potassium uranium oxide K2UO4 in Pbam, #55, temperature: 300 / DFT-r2SCAN / maximum directional lattice thermal conductivity at 300 K from the Boltzmann transport equation with r2SCAN 9.41 W/m·K / lowest directional κL at 300 K (r2SCAN) 2.04 W/m·K / lattice thermal conductivity anisotropy κ_max/κ_min at 300 K (r2SCAN) 4.6 / Tr(κL)/3 of the isotopically pure material at 300 K (BTE, r2SCAN functional) 4.61 W/m·K / r2SCAN average phonon linewidth-to-frequency ratio at 300 K 2.7 % / off-diagonal fraction κOD/κL at 300 K (BTE, r2SCAN) 5 %
YbTh(PO4)2 in Pc, #7, temperature: 300 / DFT-r2SCAN / maximum directional lattice thermal conductivity at 300 K from the Boltzmann transport equation with r2SCAN 2.69 W/m·K / Tr(κL)/3 of the isotopically pure material at 300 K (BTE, r2SCAN functional) 2.27 W/m·K / r2SCAN BTE 4ph share of heat-carrying phonon scattering at T = 300 K 8 % / MFP below which phonons contribute 50% of κ_lat at 300 K (r²SCAN, BTE) 24.6 nm / a-axis lattice thermal conductivity at 300 K (r2SCAN, phonon BTE) 1.87 W/m·K / b-axis lattice thermal conductivity at 300 K from the Boltzmann transport equation with r2SCAN 2.25 W/m·K
Ba4GeTe2 in I-42d, temperature: 300 / DFT-r2SCAN / maximum directional lattice thermal conductivity at 300 K from the Boltzmann transport equation with r2SCAN 0.67 W/m·K / minimum principal component of κph(300 K) from the BTE at the r²SCAN level 0.60 W/m·K / κL,max/κL,min at 300 K (r2SCAN, BTE) 1.11 / Tr(κL)/3 of the isotopically pure material at 300 K (BTE, r2SCAN functional) 0.65 W/m·K / r2SCAN Boltzmann-equation mean phonon linewidth relative to frequency at 300 K 2.6 % / off-diagonal fraction κOD/κL at 300 K (BTE, r2SCAN) 23 %
potassium bismuth oxide KBiO3 in Cmcm, #63, temperature: 300 / DFT-r2SCAN / maximum directional lattice thermal conductivity at 300 K from the Boltzmann transport equation with r2SCAN 20.05 W/m·K / lowest directional κL at 300 K (r2SCAN) 2.57 W/m·K / lattice thermal conductivity anisotropy κ_max/κ_min at 300 K (r2SCAN) 7.8 / Tr(κL)/3 of the isotopically pure material at 300 K (BTE, r2SCAN functional) 11.01 W/m·K / r2SCAN average phonon linewidth-to-frequency ratio at 300 K 2.1 % / r2SCAN BTE 4ph share of heat-carrying phonon scattering at T = 300 K 7 %
lead indium sulfide PbIn2S4 in Pnma, #62, temperature: 300 / r²SCAN+rVV10 / maximum directional lattice thermal conductivity at 300 K from the Boltzmann transport equation with r2SCAN 1.04 W/m·K / Tr(κL)/3 of the isotopically pure material at 300 K (BTE, r2SCAN functional) 0.74 W/m·K / r2SCAN BTE 4ph share of heat-carrying phonon scattering at T = 300 K 18 % / MFP below which phonons contribute 50% of κ_lat at 300 K (r²SCAN, BTE) 2.7 nm
barium aluminum sulfide BaAl2S4 in I422, #97, temperature: 300 / DFT-r2SCAN / maximum directional lattice thermal conductivity at 300 K from the Boltzmann transport equation with r2SCAN 9.67 W/m·K / Tr(κL)/3 of the isotopically pure material at 300 K (BTE, r2SCAN functional) 4.68 W/m·K / r2SCAN BTE 4ph share of heat-carrying phonon scattering at T = 300 K 9 % / MFP below which phonons contribute 50% of κ_lat at 300 K (r²SCAN, BTE) 13.0 nm
RbYO2 in R-3m, temperature: 300 / DFT-r2SCAN / maximum directional lattice thermal conductivity at 300 K from the Boltzmann transport equation with r2SCAN 9.21 W/m·K / Tr(κL)/3 of the isotopically pure material at 300 K (BTE, r2SCAN functional) 7.79 W/m·K / r2SCAN BTE 4ph share of heat-carrying phonon scattering at T = 300 K 13 % / MFP below which phonons contribute 50% of κ_lat at 300 K (r²SCAN, BTE) 15.2 nm
LuAl3(BO3)4 in R32, #155, temperature: 300 / DFT-r2SCAN / maximum directional lattice thermal conductivity at 300 K from the Boltzmann transport equation with r2SCAN 10.15 W/m·K / Tr(κL)/3 of the isotopically pure material at 300 K (BTE, r2SCAN functional) 9.77 W/m·K / r2SCAN BTE 4ph share of heat-carrying phonon scattering at T = 300 K 6 % / MFP below which phonons contribute 50% of κ_lat at 300 K (r²SCAN, BTE) 19.4 nm / a-axis lattice thermal conductivity at 300 K (r2SCAN, phonon BTE) 9.50 W/m·K / b-axis lattice thermal conductivity at 300 K from the Boltzmann transport equation with r2SCAN 9.50 W/m·K
Ca2Yb2Sb2Te in P212121, #19, temperature: 300 / r²SCAN+rVV10 / maximum directional lattice thermal conductivity at 300 K from the Boltzmann transport equation with r2SCAN 1.30 W/m·K / Tr(κL)/3 of the isotopically pure material at 300 K (BTE, r2SCAN functional) 1.32 W/m·K / r2SCAN BTE 4ph share of heat-carrying phonon scattering at T = 300 K 5 % / MFP below which phonons contribute 50% of κ_lat at 300 K (r²SCAN, BTE) 29.7 nm / a-axis lattice thermal conductivity at 300 K (r2SCAN, phonon BTE) 1.30 W/m·K / b-axis lattice thermal conductivity at 300 K from the Boltzmann transport equation with r2SCAN 1.30 W/m·K
KYSb4O12 in P-31m, #162, temperature: 300 / DFT-r2SCAN / maximum directional lattice thermal conductivity at 300 K from the Boltzmann transport equation with r2SCAN 8.76 W/m·K / Tr(κL)/3 of the isotopically pure material at 300 K (BTE, r2SCAN functional) 6.21 W/m·K / r2SCAN BTE 4ph share of heat-carrying phonon scattering at T = 300 K 6 % / MFP below which phonons contribute 50% of κ_lat at 300 K (r²SCAN, BTE) 30.4 nm
PrDyO2Te in P4/nmm, #129, temperature: 300 / DFT-r2SCAN / maximum directional lattice thermal conductivity at 300 K from the Boltzmann transport equation with r2SCAN 6.50 W/m·K / Tr(κL)/3 of the isotopically pure material at 300 K (BTE, r2SCAN functional) 4.94 W/m·K / r2SCAN BTE 4ph share of heat-carrying phonon scattering at T = 300 K 11 % / MFP below which phonons contribute 50% of κ_lat at 300 K (r²SCAN, BTE) 7.6 nm
MgB2C2 in Pbcn, #60, temperature: 300 / DFT-r2SCAN / maximum directional lattice thermal conductivity at 300 K from the Boltzmann transport equation with r2SCAN 48.04 W/m·K / lowest directional κL at 300 K (r2SCAN) 9.30 W/m·K / lattice thermal conductivity anisotropy κ_max/κ_min at 300 K (r2SCAN) 5.2 / Tr(κL)/3 of the isotopically pure material at 300 K (BTE, r2SCAN functional) 39.51 W/m·K / r2SCAN average phonon linewidth-to-frequency ratio at 300 K 0.9 % / off-diagonal fraction κOD/κL at 300 K (BTE, r2SCAN) 2 %
ZnBeB2O5 in P21/c, #14, temperature: 300 / DFT-r2SCAN / maximum directional lattice thermal conductivity at 300 K from the Boltzmann transport equation with r2SCAN 9.73 W/m·K / Tr(κL)/3 of the isotopically pure material at 300 K (BTE, r2SCAN functional) 8.18 W/m·K / r2SCAN BTE 4ph share of heat-carrying phonon scattering at T = 300 K 9 % / MFP below which phonons contribute 50% of κ_lat at 300 K (r²SCAN, BTE) 39.3 nm
olivine-type Na2BeF4 / DFT-r2SCAN / maximum directional lattice thermal conductivity at 300 K from the Boltzmann transport equation with r2SCAN 3.05 W/m·K / MFP below which phonons contribute 50% of κ_lat at 300 K (r²SCAN, BTE) 9.9 nm / Tr(κL)/3 of the isotopically pure material at 300 K (BTE, r2SCAN functional) 2.56 W/m·K / r2SCAN BTE 4ph share of heat-carrying phonon scattering at T = 300 K 13 %
Sm2O2S in P-3m1, #164, temperature: 300 / DFT-r2SCAN / maximum directional lattice thermal conductivity at 300 K from the Boltzmann transport equation with r2SCAN 16.10 W/m·K / Tr(κL)/3 of the isotopically pure material at 300 K (BTE, r2SCAN functional) 15.14 W/m·K / r2SCAN BTE 4ph share of heat-carrying phonon scattering at T = 300 K 4 % / MFP below which phonons contribute 50% of κ_lat at 300 K (r²SCAN, BTE) 70.2 nm
chalcopyrite AgGaS2 in I-42d, #122, temperature: 300 / DFT-r2SCAN / maximum directional lattice thermal conductivity at 300 K from the Boltzmann transport equation with r2SCAN 1.10 W/m·K / minimum principal component of κph(300 K) from the BTE at the r²SCAN level 0.94 W/m·K / κL,max/κL,min at 300 K (r2SCAN, BTE) 1.18 / Tr(κL)/3 of the isotopically pure material at 300 K (BTE, r2SCAN functional) 1.05 W/m·K / r2SCAN average phonon linewidth-to-frequency ratio at 300 K 3.6 % / r2SCAN coherence fraction κC/(κP + κC) at 300 K 11 %
cesium scandium hafnium oxide CsScHf2O6 in Imm2, #44, temperature: 300 / DFT-r2SCAN / maximum directional lattice thermal conductivity at 300 K from the Boltzmann transport equation with r2SCAN 5.71 W/m·K / Tr(κL)/3 of the isotopically pure material at 300 K (BTE, r2SCAN functional) 3.93 W/m·K / r2SCAN BTE 4ph share of heat-carrying phonon scattering at T = 300 K 9 % / MFP below which phonons contribute 50% of κ_lat at 300 K (r²SCAN, BTE) 12.7 nm
M'-type YTaO4, temperature: 300 / DFT-r2SCAN / maximum directional lattice thermal conductivity at 300 K from the Boltzmann transport equation with r2SCAN 7.71 W/m·K / Tr(κL)/3 of the isotopically pure material at 300 K (BTE, r2SCAN functional) 6.42 W/m·K / r2SCAN BTE 4ph share of heat-carrying phonon scattering at T = 300 K 4 % / MFP below which phonons contribute 50% of κ_lat at 300 K (r²SCAN, BTE) 21.8 nm / a-axis lattice thermal conductivity at 300 K (r2SCAN, phonon BTE) 7.03 W/m·K / b-axis lattice thermal conductivity at 300 K from the Boltzmann transport equation with r2SCAN 4.56 W/m·K
CaZnAsF in P4/nmm, #129, temperature: 300 / r²SCAN+rVV10 / maximum directional lattice thermal conductivity at 300 K from the Boltzmann transport equation with r2SCAN 4.85 W/m·K / smallest principal value of the lattice thermal conductivity tensor at 300 K from r²SCAN with van der Waals interactions 2.84 W/m·K / maximum-to-minimum directional phonon thermal conductivity ratio at 300 K from vdW-corrected r²SCAN 1.7 / Tr(κL)/3 of the isotopically pure material at 300 K (BTE, r2SCAN functional) 4.22 W/m·K / r2SCAN+vdW average phonon linewidth-to-frequency ratio at 300 K 2.1 % / off-diagonal fraction κOD/κL at 300 K (BTE, r2SCAN) 5 %
PrYO2Te in P4/nmm, #129, temperature: 300 / DFT-r2SCAN / maximum directional lattice thermal conductivity at 300 K from the Boltzmann transport equation with r2SCAN 5.65 W/m·K / Tr(κL)/3 of the isotopically pure material at 300 K (BTE, r2SCAN functional) 4.29 W/m·K / r2SCAN BTE 4ph share of heat-carrying phonon scattering at T = 300 K 8 % / MFP below which phonons contribute 50% of κ_lat at 300 K (r²SCAN, BTE) 6.1 nm
Sm3Ga5SiO14 in P3, #143, temperature: 300 / DFT-r2SCAN / maximum directional lattice thermal conductivity at 300 K from the Boltzmann transport equation with r2SCAN 1.73 W/m·K / Tr(κL)/3 of the isotopically pure material at 300 K (BTE, r2SCAN functional) 1.27 W/m·K / r2SCAN BTE 4ph share of heat-carrying phonon scattering at T = 300 K 26 % / MFP below which phonons contribute 50% of κ_lat at 300 K (r²SCAN, BTE) 3.0 nm / a-axis lattice thermal conductivity at 300 K (r2SCAN, phonon BTE) 1.04 W/m·K / b-axis lattice thermal conductivity at 300 K from the Boltzmann transport equation with r2SCAN 1.04 W/m·K
CdGe(PO4)2 in C2/m, #12 / DFT-r2SCAN / maximum directional lattice thermal conductivity at 300 K from the Boltzmann transport equation with r2SCAN 6.03 W/m·K / MFP below which phonons contribute 50% of κ_lat at 300 K (r²SCAN, BTE) 6.8 nm / Tr(κL)/3 of the isotopically pure material at 300 K (BTE, r2SCAN functional) 4.04 W/m·K / r2SCAN BTE 4ph share of heat-carrying phonon scattering at T = 300 K 15 %
cesium iodide CsI3 in Pnma, #62, temperature: 300 / r²SCAN+rVV10 / maximum directional lattice thermal conductivity at 300 K from the Boltzmann transport equation with r2SCAN 0.26 W/m·K / minimum principal component of κph(300 K) from the BTE at the r²SCAN level 0.22 W/m·K / κL,max/κL,min at 300 K (r2SCAN, BTE) 1.18 / Tr(κL)/3 of the isotopically pure material at 300 K (BTE, r2SCAN functional) 0.23 W/m·K / r2SCAN+vdW average phonon linewidth-to-frequency ratio at 300 K 6.8 % / relative coherence contribution to the lattice thermal conductivity at 300 K (dispersion-corrected r2SCAN) 35 %
MgCoRhO4 in Imma, temperature: 300 / DFT-r2SCAN / maximum directional lattice thermal conductivity at 300 K from the Boltzmann transport equation with r2SCAN 60.30 W/m·K / Tr(κL)/3 of the isotopically pure material at 300 K (BTE, r2SCAN functional) 56.11 W/m·K / r2SCAN BTE 4ph share of heat-carrying phonon scattering at T = 300 K 2 % / MFP below which phonons contribute 50% of κ_lat at 300 K (r²SCAN, BTE) 196.3 nm
LiBO2 in I-42d, temperature: 300 / DFT-r2SCAN / maximum directional lattice thermal conductivity at 300 K from the Boltzmann transport equation with r2SCAN 37.78 W/m·K / Tr(κL)/3 of the isotopically pure material at 300 K (BTE, r2SCAN functional) 36.41 W/m·K / r2SCAN BTE 4ph share of heat-carrying phonon scattering at T = 300 K 4 % / MFP below which phonons contribute 50% of κ_lat at 300 K (r²SCAN, BTE) 72.2 nm
lanthanum copper selenide LaCuSe2 in P21/c, #14, temperature: 300 / r²SCAN+rVV10 / maximum directional lattice thermal conductivity at 300 K from the Boltzmann transport equation with r2SCAN 1.80 W/m·K / minimum principal component of κph(300 K) from the BTE at the r²SCAN level 1.39 W/m·K / κL,max/κL,min at 300 K (r2SCAN, BTE) 1.30 / Tr(κL)/3 of the isotopically pure material at 300 K (BTE, r2SCAN functional) 1.56 W/m·K / r2SCAN+vdW average phonon linewidth-to-frequency ratio at 300 K 5.0 % / relative coherence contribution to the lattice thermal conductivity at 300 K (dispersion-corrected r2SCAN) 14 %
zinc gallium titanium nitride ZnGa2TiN4 in P21, #4 / DFT-r2SCAN / maximum directional lattice thermal conductivity at 300 K from the Boltzmann transport equation with r2SCAN 48.42 W/m·K / MFP below which phonons contribute 50% of κ_lat at 300 K (r²SCAN, BTE) 310.1 nm / Tr(κL)/3 of the isotopically pure material at 300 K (BTE, r2SCAN functional) 44.84 W/m·K / r2SCAN BTE 4ph share of heat-carrying phonon scattering at T = 300 K 4 %
Ba3MoO3N2 in Fmm2, #42, temperature: 300 / r²SCAN+rVV10 / maximum directional lattice thermal conductivity at 300 K from the Boltzmann transport equation with r2SCAN 1.30 W/m·K / minimum principal component of κph(300 K) from the BTE at the r²SCAN level 1.15 W/m·K / κL,max/κL,min at 300 K (r2SCAN, BTE) 1.13 / Tr(κL)/3 of the isotopically pure material at 300 K (BTE, r2SCAN functional) 1.24 W/m·K / r2SCAN+vdW average phonon linewidth-to-frequency ratio at 300 K 6.5 % / relative coherence contribution to the lattice thermal conductivity at 300 K (dispersion-corrected r2SCAN) 34 %
PbHf(BO3)2 in R-3, #148, temperature: 300 / DFT-r2SCAN / maximum directional lattice thermal conductivity at 300 K from the Boltzmann transport equation with r2SCAN 2.80 W/m·K / minimum principal component of κph(300 K) from the BTE at the r²SCAN level 1.82 W/m·K / κL,max/κL,min at 300 K (r2SCAN, BTE) 1.54 / Tr(κL)/3 of the isotopically pure material at 300 K (BTE, r2SCAN functional) 2.53 W/m·K / r2SCAN average phonon linewidth-to-frequency ratio at 300 K 3.2 % / MFP below which phonons contribute 50% of κ_lat at 300 K (r²SCAN, BTE) 5.6 nm
La2NI2Br in Ibam, temperature: 300 / DFT-r2SCAN / maximum directional lattice thermal conductivity at 300 K from the Boltzmann transport equation with r2SCAN 1.48 W/m·K / Tr(κL)/3 of the isotopically pure material at 300 K (BTE, r2SCAN functional) 0.79 W/m·K / r2SCAN BTE 4ph share of heat-carrying phonon scattering at T = 300 K 11 % / MFP below which phonons contribute 50% of κ_lat at 300 K (r²SCAN, BTE) 2.1 nm
CsZn3PI4 in P3m1, #156, temperature: 300 / r²SCAN+rVV10 / maximum directional lattice thermal conductivity at 300 K from the Boltzmann transport equation with r2SCAN 0.25 W/m·K / Tr(κL)/3 of the isotopically pure material at 300 K (BTE, r2SCAN functional) 0.25 W/m·K / r2SCAN BTE 4ph share of heat-carrying phonon scattering at T = 300 K 24 % / MFP below which phonons contribute 50% of κ_lat at 300 K (r²SCAN, BTE) 2.1 nm
RbAgZnTe2 in P21/c, temperature: 300 / r²SCAN+rVV10 / maximum directional lattice thermal conductivity at 300 K from the Boltzmann transport equation with r2SCAN 0.55 W/m·K / Tr(κL)/3 of the isotopically pure material at 300 K (BTE, r2SCAN functional) 0.49 W/m·K / r2SCAN BTE 4ph share of heat-carrying phonon scattering at T = 300 K 12 % / MFP below which phonons contribute 50% of κ_lat at 300 K (r²SCAN, BTE) 18.1 nm